DFT results

Formula & Space group & Case & Functional & Remark & Result \\
\hline
clean Ru(0001) & - & reaction SiH3(nBu) → C4H11Si* + H* (by C-H scission; SiH3(nBu) = butylsilane), slab cell with a surface area of 1.01 nm² & r²SCAN+rVV10 & not checked against measurements; other bonds change too & reaction energy from the separated reactants to the adsorbed products -2.97 eV \\
BN & F-43m & intrinsic stacking fault on (111), with 2×10²⁰ free electrons per cm³ & r2SCAN & not checked against measurements & fault energy per unit area 217 mJ/m² \\
SiF3I adsorbed on Si-terminated Mo3Si(110) & - & - & optB88-vdW//rev-vdW-DF2 & the same calculation in rev-vdW-DF2 missed its lab check on binding energies & adsorption Gibbs free energy ΔG_ads(T, p) at T = 200 °C and p = 10 Pa, harmonic approximation 0.67 eV; adsorption Gibbs free energy ΔG_ads(T, p) at T = 300 °C and p = 10 Pa, harmonic approximation 0.91 eV; adsorption Gibbs free energy ΔG_ads(T, p) at T = 400 °C and p = 10 Pa, harmonic approximation 1.15 eV \\
F-43m InAs host with beryllium incorporated at 3.12% of the indium lattice positions (5.6×10²⁰ cm⁻³) & - & periodically repeated neutral impurity, at the pure host's r2SCAN+rVV10 lattice constants, SOC not included & TASK on r²SCAN geometries & the same calculation in HSE06 missed its lab check & theoretical doping-induced band gap change between the host-like band edges 0.034 eV \\
the gas-phase dissociation Ga(OMe) → Ga + OCH3 & - & - & r²SCAN-D4//ωB97X-D3(BJ) & not checked against measurements & ΔE_diss(0 K) 3.95 eV \\
2H-WS2 (P63/mmc) with P on 1% of the S sites (3.7×10²⁰ cm⁻³) & - & bulk layered crystal, periodic array of neutral dopants, at the undoped r2SCAN+rVV10 lattice, no spin-orbit coupling & LAK on r²SCAN+rVV10 geometries & not checked against measurements & number of delocalised holes introduced per dopant 1 \\
I41/amd TiO2 (anatase) as a freestanding (001) slab 6 cation layers thick & - & (2×2) surface cell of 57 Å², 3 H2O adsorbed per side & r²SCAN+rVV10 & not checked against measurements & effective coordination number (ECN) in cation layer 1 from the surface, top and bottom averaged 5.2; effective coordination number (ECN) in cation layer 2 from the surface, top and bottom averaged 5.9; effective coordination number (ECN) in cation layer 3 from the surface, top and bottom averaged 6.0 \\
InGaZnO4 (amorphous, low density, 4.75 g/cm³) & - & In atom (bonded to 6 O at 2.05 to 2.33 Å), pristine, quenched model 1 & LAK on r²SCAN geometries & such values missed their lab check, which had only other elements; a learned potential made the glass & C_Q(¹¹⁵In) -240 MHz \\